Calculated properties

At the HISS level, hafnium substituting for zinc near the interface of amorphous HfO2 on amorphous InGaZn4O7 (2.1 angstroms inside the InGaZn4O7 (amorphous) from interface 1) (remark: one site in one model; shallow levels aren't counted) shows an only stable charge state within the gap of amorphous InGaZn4O7 of 2 e.
According to HISS, O vacancy near the amorphous Al2O3/amorphous InGaZn4O7 interface (2.1 Å deep in the a-Al2O3 layer measured from interface 2, bonded to 3 Al) (remark: one site in one model; shallow levels aren't counted; a nearby site is lower; a lower state of another sort isn't counted; a lower structure may be missing) has an only stable charge state within the gap of amorphous InGaZn4O7 of 2 e.